DFT results

monoclinic Fr5KBr6 (C2/m) by r2SCAN+rVV10 -> volume per atom 47 Å^3/atom
tetragonal sodium europium molybdate (I-4) by DFT (r2SCAN) -> volume per atom 13 Å^3/atom
monoclinic La2ONCl (C2/m) by DFT (r2SCAN) -> volume per atom 22 Å^3/atom
trigonal ordered Cs0.5Na0.5BCl4 (P-3) by r2SCAN+rVV10 -> volume per atom 24 Å^3/atom
SrCe2Se2F4 (I4/mmm) by DFT (r2SCAN) -> volume per atom 19 Å^3/atom
rhombohedral HfTi4Se8 (R-3m) by DFT (r2SCAN) -> volume per atom 22 Å^3/atom
tetragonal FeNi15Cu4 (P4/mmm) by DFT (r2SCAN) -> volume per atom 11 Å^3/atom
triclinic C11H12N2O2 (P-1) by r2SCAN+rVV10 -> volume per atom 9 Å^3/atom
GaRhSe3 (P21/m) by r2SCAN+rVV10 -> volume per atom 23 Å^3/atom
Y4ScAs5 (I4/m) by DFT (r2SCAN) -> volume per atom 24 Å^3/atom
tetragonal Y2Ru3Si5 (P4/mnc) by DFT (r2SCAN) -> volume per atom 16 Å^3/atom
tetragonal Pd3Ag4Bi (I4/mmm) by DFT (r2SCAN) -> volume per atom 18 Å^3/atom